Formula	Symmetry	Case	Theory	Result
BeSeTe₃Zn₃	Cm	(010) surface plane, t_film = 10.3 Å	HSE06	calculated direct band gap 2.736 eV
AgZnZr₄	P4/mmm	-	LDA	DOS within ~0.2 eV of E_F 0.863 states/eV per atom
B₄Ti₃	Immm	Fe_Ti defect (12-fold site), 6.67% Fe doping	r2SCAN	DOS within ~0.4 eV of E_F 0.367 states/eV per atom; DOS spin polarization near E_F 4.06 %; total spin moment m_s of the cell 2.602 μ_B; largest atomic spin magnetic moment 2.799 μ_B
LaZrN2	R-3m	Pb substituting for Zr, 1 in 7	PBEsol	DOS within ~0.4 eV of E_F 0.269 states/eV per atom